[r²SCAN] YAg3PdO4 (P-1): volume = 15.0 Å³ per atom